First-principles data

hybrid DFT (HSE06) run on Hf3Ge2 in P4/mbm, Ir dopant on a Ge site (IrGe), 1/12 substitution finished: substitution energy E_sub = 0.42 eV
hybrid DFT (HSE06) run on RuV3 in Fm-3m, neutral vacant Ru site (Va_Ru), 32-atom host supercell, Ru-rich regime (remark: doubtful: it includes the strain energy of another functional's geometry) finished: E_f = 5.46 eV
DFT (PBEsol) run on IrCaB(110) in C2/m, 10.9 Å thick film finished: work function Φ = 3.77 eV
DFT (PBEsol) run on WV2(10-10) in P6_3/mmc, 12.7 Å thick film finished: density of states N(E) averaged over approximately EF ± 0.2 eV = 0.909 states/eV per atom
MACE-MPA-0 (machine-learned potential) run on Ga3PtMg in I4mm finished: lowest optical phonon frequency at Γ (imaginary shown as negative) = 70.10 cm-1
AM05 run on SnSc4C2Se in P-6m2, neutral Se on the Sn site (SeSn), calculated in a cell of 32 atoms finished: density of states N(E) averaged over approximately EF ± 0.4 eV = 0.240 states/eV per atom
HSE03 run on BaTi4S8 in R-3m, neutral O interstitial, 26-atom cell finished: density of states N(E) averaged over approximately EF ± 0.4 eV = 0.384 states/eV per atom
hybrid DFT (HSE06) run on CuMoTiZr in F-43m, neutral Ti on the Mo site (TiMo), 32-atom supercell, elemental reference states (remark: doubtful: it includes the strain energy of another functional's geometry) finished: E_f = 0.76 eV
HISS run on GeBi4Te7 in P-3m1 finished: theoretical largest spacing between adjacent energy levels near the Fermi level = 1.035 eV, theoretical energy separation between the highest filled and lowest empty states = 1.035 eV [measured: band gap = 0.21 eV (electrical resistivity)]
DFT (r2SCAN) run on AuPt2Te3 in P-3m1, S dopant on a Te site (STe), 1/18 substitution finished: a = 7.880 Å, unit-cell edge length c = 5.269 Å, average distance from the impurity site to the 4 nearest atoms = 2.646 Å, relative variation of the volume per atom = -0.718 %
DFT (r2SCAN) run on BaPt2Sb2 in C2/m finished: ΔHf = -0.90 eV/atom
hybrid DFT (HSE06) run on Zr2MnIn2S6 in C2/m, neutral interstitial Cu atom (Cu_i), 33-atom supercell, elemental reference states (remark: not the ground state) finished: E_f = 1.07 eV
rVV10+U run on CuFr2F6 in Fm-3m, Cl dopant on a F site (ClF), 1/24 substitution (remark: doubtful: the cells may differ in a second way, such as a distortion that only some of them made, so their differences needn't come from the stated change) finished: density of states N(E) averaged over approximately EF ± 0.4 eV = 0.566 states/eV per atom
N12 run on Ta2GaC MAX phase in P63/mmc, Pb substituting for Ga, 1 in 8 finished: density of states N(E) averaged over approximately EF ± 0.4 eV = 0.370 states/eV per atom
hybrid DFT (HSE06) run on bridgmanite (MgSiO3) in Pnma, W substituting for Mg, 1 in 8 (remark: doubtful: two programs disagree under PBEsol) finished: max. atomic spin moment ms = 1.102 μ_B
revTPSS run on beta-TeI, 2D sheet, 2-layer finished: conduction-band effective mass = 0.33 m0